Computed values

Q: What does HSE06-D3(BJ)//r2SCAN+rVV10 give for the etch step (*O)3SiF + CH3F(g) → (*O)2SiF2 + *OCH3 (CH3F breaking the Si-O back bond) on F-terminated α-cristobalite SiO₂(101) (4.9 F nm⁻²) (1.63 nm² surface cell)?
A: The calculated initial thin-slab band gap including surface states is 8.23 eV, the vacuum-referenced highest occupied eigenvalue of the slab prior to the step is -10.3 eV, the position of the slab's lowest empty level prior to reaction, with the vacuum level set to zero is -2.07 eV, the calculated Eg of the thin slab at the TS, surface states included is 4.35 eV and the calculated bandgap of the thin slab with surface states in the adsorbed-product configuration is 7.50 eV.

Q: What does HSE06-D3(BJ)//r2SCAN+rVV10 give for the etch step (*Si)3Si(OH) + HBr(g) → (*Si)3SiBr + H2O(g) (HBr replacing OH) on Si(111) surface with each topmost Si atom capped by a single OH (1.15 nm² surface cell) (remark: its k-points omit Γ, so the gap may be too wide; the saddle covers only a later part of the step)?
A: The calculated Eg of the thin slab at the TS, surface states included is 1.73 eV.

Q: What does r2SCAN+rVV10 give for the etch step (*N)SiF3 + H(g) → *N• + SiHF3(g) (H• breaking the last Si-N back bond, from the Si side; once the site has reacted with 2 HF) on amorphous Si₃N₄ terminated with 4.3 F atoms and 4.3 NH groups per nm² (at a site with one Si that starts bonded to F at 1.57, F at 1.58, F at 1.58 and N at 1.67 Å, whose 1.67 Å bond breaks, 1.16 nm² cell) (remark: its edge-sharing tetrahedra may be unusually reactive; one patch of a glass that a learned potential made; one site of one small amorphous model; the surface is metastable, as it has a lower form)?
A: The calculated band gap Eg of the thin slab after reaction (surface states included, any gas-phase product removed) is 0.96 eV.